Ba2Pt3AuZn4 in P-4m2, no. 115
functional: r²SCAN
zinc 3d occupation number per atom: 10
occupied Zn 3d band centre relative to EF: -7.32 eV

KUAu2Sb2 in P-3m1, no. 164
functional: r²SCAN+rVV10
gold 5d occupation number per atom: 9.6
occupied Au 5d band centre relative to EF: -5.04 eV
antimony 5s occupation number per atom: 1.6
occupied Sb 5s band centre relative to EF: -9.45 eV
antimony 5p occupation number per atom: 3.9
occupied Sb 5p band centre relative to EF: -2.66 eV

Ag2Ga4Al3 in C2/m, no. 12
functional: r²SCAN
silver 4d occupation number per atom: 9.7
occupied Ag 4d band centre relative to EF: -5.60 eV
gallium 4s occupation number per atom: 1.2
occupied Ga 4s band centre relative to EF: -5.89 eV
gallium 4p occupation number per atom: 2.0
occupied Ga 4p band centre relative to EF: -3.69 eV

Rh4InGa3 in I4/mmm, no. 139
functional: r²SCAN
rhodium 4d occupation number per atom: 8.4
occupied Rh 4d band centre relative to EF: -2.88 eV
indium 5s occupation number per atom: 0.9
occupied In 5s band centre relative to EF: -7.43 eV
indium 5p occupation number per atom: 2.0
occupied In 5p band centre relative to EF: -4.69 eV